r2SCAN+rVV10 predicts that the (11-20) surface of hexagonal LaBr3 (space group P63/m) (ending in Br over Br) has an out-of-plane displacement of outer bromine atoms (positive away from the slab centre) of -0.09 Å.